monoclinic hafnium dioxide, defect pair of a Li interstitial defect and an Y dopant on a Hf site (Liᵢ–Y_Hf), charge +1, spin 1/2, about C1 symmetry, nucleus: O with 3 Hf at 2.04 to 2.18 Å, 2.65 Å from the atom with the most spin / hybrid DFT (HSE06) (remark: a lower, rearranged state exists) / isotropic hyperfine interaction with the oxygen-17 nucleus: -14.8 MHz / uniaxial hyperfine constant b of the oxygen-17 nucleus (A∥ = a + 2b): -16.1 MHz / eQV_zz/h at the ¹⁷O nucleus: -1.69 MHz / η_EFG: 0.40 / integrated spin magnetization in the atom's Voronoi volume: 0.093 electrons / atomic s spin population ρ_s (PAW sphere): 0.003 electrons
β-Ga2O3 (C2/m), Hf on Ga's site next to Mg on Ga's site, charge +1, spin 1/2, on the Ga site with 6 O at a mean 2.00 Å and the Ga site with 6 O at a mean 2.00 Å, about C1 symmetry, nucleus: O with 2 Ga at 1.81 to 1.82 Å and 1 Mg at 1.98 Å, 2.89 Å from the atom with the most spin / PBEsol on HSE06 geometries / isotropic hyperfine interaction with the oxygen-17 nucleus: -4.91 MHz / uniaxial hyperfine constant b of the oxygen-17 nucleus (A∥ = a + 2b): -13.1 MHz / eQV_zz/h at the ¹⁷O nucleus: 4.39 MHz / integrated spin magnetization in the atom's Voronoi volume: 0.085 electrons
indium gallium zinc oxide (P2/m), defect pair of a Zn-on-Ga antisite and a Li dopant on a Zn site (ZnGa–LiZn), Ga and Zn ordered in rows, charge +1, spin 3/2, about C1 symmetry, nucleus: O with 1 Ga at 1.92 Å, 1 Li at 2.00 Å and 1 Zn at 2.05 Å, 3.34 Å from the atom with the most spin / r²SCAN on HSE06 geometries (remark: in a test radical the isotropic part was over 25% off the all-electron value) / isotropic hyperfine interaction with the oxygen-17 nucleus: -29.6 MHz / uniaxial hyperfine constant b of the oxygen-17 nucleus (A∥ = a + 2b): -35.6 MHz
wurtzite zinc monoxide (P6₃mc), Te dopant on an O site (TeO), charge +1, spin 1/2, about C1 symmetry, nucleus: O with 4 Zn at 1.95 to 1.99 Å, 3.42 Å from the atom with the most spin / hybrid DFT (HSE06) / isotropic hyperfine interaction with the oxygen-17 nucleus: -11.8 MHz / uniaxial hyperfine constant b of the oxygen-17 nucleus (A∥ = a + 2b): -5.79 MHz / eQV_zz/h at the ¹⁷O nucleus: -1.07 MHz / η_EFG: 0.29 / integrated spin magnetization in the atom's Voronoi volume: 0.035 electrons / atomic s spin population ρ_s (PAW sphere): 0.002 electrons